Calculated properties

rev-vdW-DF2 run on the reaction CH3O* → CH3* + O* on Ru(0001) finished: C-O separation at the saddle point for the dissociating bond = 1.88 Å, modulus of the imaginary harmonic frequency of the transition structure on a rigid slab = 615 cm^-1, net Bader charge of the adsorbate at the transition state = -0.60 e, E_ZPE(TS) − E_ZPE(IS) = -0.11 eV
r2SCAN+rVV10 run on alpha-cristobalite SiO2 (101) surface, single silanol coverage 4.9 /nm², reaction O-Hf(NEtMe)3* + tBuOH → O-Hf(NEtMe)2(OtBu)* + HNEtMe (co-reactant's ligand exchange; following O-H* + Hf(NEtMe)4 → O-Hf(NEtMe)3* + HNEtMe; the grafted Hf is bonded to one O and one OH of the surface), surface supercell of 1.63 nm² finished: TS distance between the H and N atoms that become bonded = 1.55 Å, TS distance between the Hf and O atoms that become bonded = 2.32 Å, R(O-H) in the transition-state geometry, bond broken = 1.06 Å, R(Hf-N) in the transition-state geometry, bond broken = 2.14 Å, lower limit of the transition-state imaginary frequency = 48 cm^-1
optB88-vdW//rev-vdW-DF2 run on adlayer of SiCl on the Si-terminated (110) surface of Mo5Si3, A = 1.01 nm² (remark: not checked against measurements) finished: mean energy of formation per adspecies at a surface density of 8.0 nm⁻², relative to SiH4(g), HCl(g) and H2(g) = -1.25 eV, mean energy of formation per adspecies at a surface density of 9.0 nm⁻², relative to SiH4(g), HCl(g) and H2(g) = -1.11 eV
CCSD(T)//ωB97X-D3(BJ) run on gas-phase dissociative ionization e⁻ + PH2(NHtBu) → PH(NHtBu)⁺ + H + 2 e⁻ (remark: not checked against measurements) finished: E_th (thermochemical, 0 K) = 9.78 eV
ωB97M-V//ωB97X-D3(BJ) run on gas-phase abstraction Ru(PhEt)(chd) + CH3 → Ru(cyclo[C(CHCH3)CHCHCHCHCH])(chd) + CH4, PhEt: ethylbenzene, chd: 1,3-cyclohexadiene (remark: this method missed its lab check on transition metals' reaction enthalpies) finished: reaction enthalpy ΔH_r (298 K) = -60.4 kJ mol⁻¹, reaction free energy ΔG at 100 °C and 1 bar = -59.9 kJ mol⁻¹, reaction free energy ΔG at 200 °C and 1 bar = -59.8 kJ mol⁻¹, reaction free energy ΔG at 300 °C and 1 bar = -59.7 kJ mol⁻¹, reaction free energy ΔG at 400 °C and 1 bar = -59.5 kJ mol⁻¹
rev-vdW-DF2 run on hydroxylated α-Al2O3(0001) surface with 15.3 bridging OH groups per nm², ordered monolayer of the silanetriol C8H20O3Si (O-H* + R-Si(OH)3 → O-Si(OH)2R* + H2O, R = octyl), grafting density 3.41 molecules/nm², 2 per simulation cell (remark: the silanes aren't cross-linked) finished: number of tail bonds in the gauche conformation = 0 per cell, average number of molecule–surface bonds = 1 per molecule, bond length ⟨r(Si_mol–O_surf)⟩ = 1.67 Å
PBE0-D3(BJ)//ωB97X-D3(BJ) run on gaseous NMe2, name: dimethylaminyl radical (remark: a ground state's spin is unsure; the ion is taken intact, though it has a lower isomer) finished: adiabatic IP = 8.69 eV
PBEsol ΔSCF on r2SCAN+rVV10 geometries run on gaseous pyrrole, C atom (bonded to H, N and C; one of 2 alike), isolated molecule finished: C 1s binding energy (referenced to the vacuum level, calibrated to one measured line) = 290.84 eV, C 1s core-level shift with respect to C bound to 4 H atoms in gaseous CH4 = 0.00 eV